Computed values

formula	case	theory	remark	defect-induced initial-state C 1s binding-energy shift averaged over 2 atoms 3.1 Å from the defect center (lower-valued of 2 site types at that distance) [eV]	mean defect-induced chemical shift of the carbon 1s binding energy (initial state, 3 atoms, higher-valued of 2 environments at 3.1 Å from the defect centre) [eV]	defect-induced initial-state C 1s binding-energy shift averaged over 2 atoms 3.2 Å from the defect center (lower-valued of 2 site types at that distance) [eV]	initial-state C 1s core-electron binding energy shift (ΔCEBE) induced by the defect on one atom lying 3.2 Å from its centre, the higher in value of 2 classes at that radius [eV]	defect-induced initial-state ΔEB(Si 2p) for one atom at a distance of 3.2 Å from the defect center [eV]
SiO2 on the polar faces of 4H-SiC	C vacancy (charge 0; 6.4 Å into the 4H-SiC from the interface at the Si face (0001) of 4H-SiC; nearest its centre are Si at 1.8 Å, Si at 1.8 Å and Si at 1.9 Å) in a stack	PBEsol on HSE06 geometries	atoms' shifts narrowly missed their lab check; one small model of the interface	-0.06	0.00	-0.08	-0.04	-0.01